DFT results

A Mo substitutional on Ti in rutile TiO2 (charge -1, spin 3/2, about D2h symmetry, nucleus: Mo with 6 O at 2.05 to 2.06 Å, part of the defect and with the most spin) was studied in HSE06, where its Voronoi atomic spin population ρ equals 2.177 electrons, its s-orbital spin population in the atom's PAW sphere equals 0.009 electrons, its site-projected net spin of p character (PAW sphere) equals -0.003 electrons, its atomic d spin population ρd (PAW sphere) equals 1.974 electrons and its f-electron spin density integrated over the atomic PAW sphere equals 0.002 electrons. A pair made of an interstitial Li atom and an Y substitutional on Hf in monoclinic HfO2 (charge +1, spin 1/2, about C1 symmetry, nucleus: Y with 7 O at 2.16 to 2.35 Å, part of the defect, 2.28 Å from the atom with the most spin) was studied in DD-PBE0 on HSE06 geometries (remark: a lower, rearranged state exists), where its Voronoi atomic spin population ρ equals -0.004 electrons. Within DD-PBE0 on HSE06 geometries, a pair made of an interstitial H atom and an Y substitutional on Zr in ordered Hf0.5Zr0.5O2 in Pc (polar orthorhombic phase, Hf and Zr in alternate (001) planes, charge -1, spin 1/2, about C1 symmetry, nucleus: Y with 7 O at 2.15 to 2.36 Å and 1 H at 2.69 Å, part of the defect, 5.09 Å from the atom with the most spin) (remark: this charge is never the stable one) is found to have a Voronoi atomic spin population ρ of 0.003 electrons. A pair made of a P substitutional on Si and a Be substitutional on Si in 4H-SiC (4H polytype, charge 0, spin 1/2, on the hexagonal site of Si and the quasi-cubic site of Si, about C1 symmetry, nucleus: P with 4 C at 1.78 to 1.84 Å, part of the defect, 4.51 Å from the atom with the most spin) was studied in HSE06, where its Voronoi atomic spin population ρ equals 0.002 electrons, its site-projected net spin of p character (PAW sphere) equals 0.001 electrons and its atomic d spin population ρd (PAW sphere) equals 0.001 electrons. A W substitutional on Ti in tetragonal SrTiO3 (charge +1, spin 1/2, about C1 symmetry, nucleus: Ti with 6 O at 1.88 to 2.03 Å, 3.95 Å from the atom with the most spin) was studied in HSE06 (remark: some of the distortion may be the host's own), where its Voronoi atomic spin population ρ equals 0.061 electrons, its site-projected net spin of p character (PAW sphere) equals 0.001 electrons and its atomic d spin population ρd (PAW sphere) equals 0.060 electrons. Within PBEsol on HSE06 geometries, a Ru substitutional on Zr in monoclinic ZrO2 (charge +2, spin 1, about C1 symmetry, nucleus: Ru with 7 O at 1.84 to 2.15 Å, part of the defect and with the most spin) (remark: the ground state is unsure) is found to have a Voronoi atomic spin population ρ of 1.172 electrons. A pair made of an interstitial Cr atom and Ga on a lattice site in Si (charge +1, spin 2, about Cs symmetry, nucleus: Si with 4 Si at 2.33 to 2.36 Å, 4.88 Å from the atom with the most spin) was studied in HSE06, where its Voronoi atomic spin population ρ equals 0.018 electrons, its s-orbital spin population in the atom's PAW sphere equals 0.003 electrons, its site-projected net spin of p character (PAW sphere) equals 0.005 electrons and its atomic d spin population ρd (PAW sphere) equals 0.001 electrons. A Re substitutional on Si in alpha-quartz SiO2 in P3_221 (charge +2, spin 1/2, about C2 symmetry, nucleus: Si with 4 O at 1.58 to 1.72 Å, 3.27 Å from the atom with the most spin, mean of 2 alike) was studied in r2SCAN on HSE06 geometries, where its Voronoi atomic spin population ρ equals 0.004 electrons. A pair made of a N vacancy and a Cd substitutional on Ga in GaN (charge +1, spin 1/2, about Cs symmetry, nucleus: Ga with 4 N at 1.89 to 1.96 Å, 3.18 Å from the atom with the most spin) was studied in DD-PBE0 on HSE06 geometries (remark: this charge is never the stable one), where its Voronoi atomic spin population ρ equals 0.002 electrons. Within PBEsol on HSE06 geometries, Hf on La's site next to Sr on La's site in hexagonal La2O3 in P-3m1 (charge +1, spin 1/2, about C1 symmetry, nucleus: La with 7 O at 2.34 to 2.77 Å, 2.67 Å from the atom with the most spin) (remark: a lower, rearranged state exists) is found to have a Voronoi atomic spin population ρ of -0.003 electrons. Within DD-PBE0 on HSE06 geometries, a pair made of an interstitial H atom and a Ga substitutional on Si in zincblende Si0.5Ge0.5 (an ordered alloy, charge -1, spin 1/2, about Cs symmetry, nucleus: Ge with 4 Si at 2.39 to 2.40 Å, 5.81 Å from the atom with the most spin) (remark: this charge is never the stable one; probably depends on the cell's size) is found to have a Voronoi atomic spin population ρ of 0.009 electrons. Within HSE06, Mo on Sn's site in rutile SnO2 in P42/mnm (charge +1, spin 1/2, about D2h symmetry, nucleus: Sn with 6 O at 2.05 to 2.10 Å, 3.21 Å from the atom with the most spin, mean of 2 alike) is found to have a Voronoi atomic spin population ρ of 0.018 electrons, a s-orbital spin population in the atom's PAW sphere of 0.019 electrons, a site-projected net spin of p character (PAW sphere) of 0.008 electrons, an atomic d spin population ρd (PAW sphere) of 0.002 electrons and a f-electron spin density integrated over the atomic PAW sphere of 0.001 electrons. Sn on In's site next to a vacancy of P in zinc-blende InP in F-43m (charge +1, spin 1/2, about Cs symmetry, nucleus: In with 4 P at 2.55 to 2.57 Å, 7.27 Å from the atom with the most spin, mean of 2 alike) was studied in HSE06 (remark: this charge is never the stable one), where its Voronoi atomic spin population ρ equals 0.012 electrons, its s-orbital spin population in the atom's PAW sphere equals 0.003 electrons, its site-projected net spin of p character (PAW sphere) equals 0.007 electrons and its atomic d spin population ρd (PAW sphere) equals 0.002 electrons. A pair made of a Hf substitutional on Ge and a F substitutional on O in alpha-quartz GeO2 (charge 0, spin 1/2, about C1 symmetry, nucleus: Hf with 3 O at 1.90 to 1.93 Å and 1 F at 1.97 Å, part of the defect, 3.17 Å from the atom with the most spin) was studied in PBEsol on HSE06 geometries (remark: this charge is never the stable one), where its Voronoi atomic spin population ρ equals 0.047 electrons. Si on Hf's site next to a vacancy of O in HfSiO4 in I41/amd (charge +1, spin 1/2, about Cs symmetry, nucleus: Si with 5 O at 1.69 to 1.98 Å and 1 Si at 2.54 Å, part of the defect, 4.28 Å from the atom with the most spin) was studied in DD-PBE0 on HSE06 geometries (remark: this charge is never the stable one), where its Voronoi atomic spin population ρ equals 0.008 electrons. Within PBEsol on HSE06 geometries, a pair made of a S substitutional on P and an O substitutional on P in GaP (charge +1, spin 1/2, about Cs symmetry, nucleus: P with 4 Ga at 2.34 to 2.37 Å, 6.03 Å from the atom with the most spin) (remark: this charge is never the stable one) is found to have a Voronoi atomic spin population ρ of 0.012 electrons.